First-principles data

F diffusion along the coincidence interface of Rh(111) with N-terminated TiN(111) (matched at 16:13 surface cells, rotated by 13.9°, TiN strained by -0.4% and -0.4%) was studied in RPBE (remark: the same calculation in r2SCAN missed its lab check; an idealized interface; metastable, as the host can rebuild around the defect; some host atoms leave their sites in the lowest form), where its migration barrier of the interstitial F (along [-101]) equals 0.94 eV and its migration barrier of the interstitial F (along [1-21]) equals 0.94 eV.